Calculated properties

Compound & Symmetry & Functional & Result \\
\hline
orthorhombic Mn$_2$RbCl$_5$ & Cmcm, #63 & r2SCAN+U+rVV10 & mean phonon frequency (Rb) 80 cm-1; mean phonon frequency (Mn) 143 cm-1; mean phonon frequency (Cl) 159 cm-1 \\
arsenopyrite-type RuSbTe & P2$_1$/c, #14 & r²SCAN & mean phonon frequency (Ru) 198 cm-1; mean phonon frequency (Sb) 144 cm-1; mean phonon frequency (Te) 155 cm-1 \\
orthorhombic Y$_2$GeO$_5$ & Pnma, #62 & r²SCAN & mean phonon frequency (Y) 191 cm-1; mean phonon frequency (Ge) 291 cm-1; mean phonon frequency (O) 444 cm-1 \\
trigonal Al$_4$Pr$_3$Si$_6$ & P$\bar{3}$m1, #164 & r²SCAN & mean phonon frequency (Pr) 109 cm-1; mean phonon frequency (Al) 254 cm-1; mean phonon frequency (Si) 275 cm-1 \\